CrCl2 (Pnnm) was studied in r2SCANh, where its band gap by r2SCANh equals 2.68 eV and its excess of the least direct gap over the band gap by r2SCANh equals 0.03 eV.
Within r2SCAN, Li4BaP2 (R-3m) is found to have a density of 2.80 g/cm³, an energy above competing phases of -12 meV/atom and a cohesive energy of 3.10 eV/atom.
TlMgLi2 (F-43m) was studied in r2SCAN, where its energy of formation equals -0.25 eV/atom.
Within r2SCAN+rVV10, hexagonal GeSb2Te4 is found to have a density of 6.33 g/cm³ and a cohesive energy of 2.91 eV/atom. In the lab, it shows a density of 6.467 g/cm³ (stable, layered, calculated from lattice parameters).